Computed values

Task: estimate the r²SCAN+rVV10 result for TiO$_{2}$ (101) [I4$_{1}$/amd] deposited on Ar (110) [Fm$\bar{3}$m].
Answer: work of separation 0.131 J m-2, closest atomic contact across the interface 3.26 Å and interface dipole potential 0.263 eV

Task: estimate the r²SCAN+rVV10 result for Ni$_{3}$Si (110) [Pm$\bar{3}$m] deposited on AgGaS$_{2}$ (101) [I$\bar{4}$2d] (remark: this method failed a lab check: work of separation).
Answer: work of separation 2.24 J m-2

Task: estimate the r²SCAN+rVV10 result for Im-3m Na(110) on R-3m KErS2(10-14) (remark: this method failed a lab check: work of separation).
Answer: work of separation 0.283 J m-2

Task: estimate the r²SCAN+rVV10 result for YSi$_{2}$ (10$\bar{1}$0) [P6/mmm] deposited on Si$_{3}$Ge (210) [P$\bar{4}$m2] [diamond structure (310)], fit 4 (remark: this method failed a lab check: work of separation).
Answer: work of separation 1.93 J m-2